First-principles data

Cl5 In1 Tl4 (space group I4, No. 79) by r2SCAN+rVV10 -> first-neighbor distance r(In–Cl) 2.63 Å, first-neighbor distance r(Tl–Cl) 3.10 Å
In1 Pd1 Sr1 (space group Pbcm, No. 57) by r²SCAN -> first-neighbor distance r(Pd–In) 2.79 Å, first-neighbor distance r(Sr–Pd) 3.12 Å
Fe2 Pd5 Pt2 (space group C2/m, No. 12) by r²SCAN -> first-neighbor distance r(Fe–Pt) 2.66 Å, first-neighbor distance r(Fe–Pd) 2.68 Å, first-neighbor distance r(Pd–Pd) 2.68 Å
Ag1 Au4 Y1 (space group F-43m, No. 216) by r²SCAN -> first-neighbor distance r(Au–Au) 2.74 Å, first-neighbor distance r(Ag–Au) 3.22 Å, first-neighbor distance r(Y–Au) 3.22 Å
Ge3 S6 U1 (space group P2_1/m, No. 11) by r2SCAN+rVV10 -> first-neighbor distance r(Ge–S) 2.19 Å, first-neighbor distance r(U–S) 2.70 Å
Cl6 Cs1 H1 Os1 (space group P-1, No. 2) by r2SCAN+rVV10 -> first-neighbor distance r(H–Cl) 1.56 Å, first-neighbor distance r(Os–Cl) 2.32 Å, first-neighbor distance r(Cs–Cl) 3.52 Å
As1 Ca1 Ge1 Ni2 (space group I4mm, No. 107) by r²SCAN -> first-neighbor distance r(Ni–Ge) 2.34 Å, first-neighbor distance r(Ni–As) 2.35 Å, first-neighbor distance r(Ca–As) 3.14 Å
I8 Mn3 Pb1 (space group R-3m, No. 166) by r2SCAN+U+rVV10 -> first-neighbor distance r(Mn–I) 2.94 Å, first-neighbor distance r(Pb–I) 3.15 Å
Cu1 Rh2 Ti1 (space group Pmmn, No. 59) by r²SCAN -> first-neighbor distance r(Ti–Rh) 2.59 Å, first-neighbor distance r(Rh–Cu) 2.60 Å
As3 Ba3 O1 Ta1 (space group Pnma, No. 62) by r2SCAN+rVV10 -> first-neighbor distance r(Ta–O) 1.86 Å, first-neighbor distance r(Ta–As) 2.46 Å, first-neighbor distance r(Ba–O) 2.65 Å
ordered Ta1.5Nb0.5Ru (space group Cmmm, No. 65) by r²SCAN -> first-neighbor distance r(Ta–Ru) 2.73 Å, first-neighbor distance r(Ta–Nb) 2.76 Å
ordered Sr0.5Ca0.5Sb2 (space group Pm, No. 6) by r2SCAN+rVV10 -> first-neighbor distance r(Sb–Sb) 2.91 Å, first-neighbor distance r(Ca–Sb) 3.27 Å, first-neighbor distance r(Sr–Sb) 3.36 Å
Pu3GeC (space group P63/mmc) by r²SCAN -> first-neighbor distance r(Pu–C) 2.41 Å, first-neighbor distance r(Pu–Ge) 3.23 Å
Rh5 Ru4 V4 (space group I4/m, No. 87) by r²SCAN -> first-neighbor distance r(V–Ru) 2.58 Å, first-neighbor distance r(V–Rh) 2.59 Å, first-neighbor distance r(Ru–Rh) 2.63 Å
Ca4 Ga1 Nb1 O8 (space group P2_1/c, No. 14) by r²SCAN -> first-neighbor distance r(Ga–O) 1.82 Å, first-neighbor distance r(Nb–O) 1.88 Å, first-neighbor distance r(Ca–O) 2.23 Å
Au3 In1 La1 (space group Cmcm, No. 63) by r²SCAN -> first-neighbor distance r(Au–Au) 2.73 Å, first-neighbor distance r(Au–In) 2.75 Å, first-neighbor distance r(La–Au) 3.22 Å